DFT results

Calculations on K2O2 [Immm] with HSE06 yield a calculated bandgap energy of 3.91 eV.
Calculations on PbClF (lead fluorochloride) [P-6m2, No. 187] with r2SCAN yield a mass density of 6.74 g cm⁻³, a decomposition energy ΔE_d (compound minus competing phases) of 98 meV/atom and an E_coh of 3.60 eV per atom. In the lab, PbClF (matlockite, P4/nmm) shows a density of 7.05 g/cm³.
Calculations on IrYP [I4_1md, No. 109] with isotropic Eliashberg theory in PBEsol yield a superconducting critical temperature T_c from the isotropic Eliashberg equations of 4.7 K.
Calculations on Ca3SrSb2O [Imm2, No. 44] with HSE06 yield a calculated bandgap energy of 1.51 eV.